Simulation summary

formula	space group	functional	result
GeZr3	P42/n	DFT-r2SCAN	Bader volume averaged over Zr sites 19.7 Å^3; Bader volume averaged over Ge sites 25.4 Å^3
Al11LaPt	C2/m	DFT-r2SCAN	Bader volume averaged over La sites 22.3 Å^3; Bader volume averaged over Pt sites 34.0 Å^3; Bader volume averaged over Al sites 15.4 Å^3
Al4CaGa2	P42/mnm	DFT-r2SCAN	Bader volume averaged over Ca sites 14.4 Å^3; Bader volume averaged over Ga sites 29.8 Å^3; Bader volume averaged over Al sites 14.3 Å^3
LaPdSn5	P4/mmm	DFT-r2SCAN	Bader volume averaged over La sites 22.8 Å^3; Bader volume averaged over Pd sites 20.3 Å^3; Bader volume averaged over Sn sites 27.4 Å^3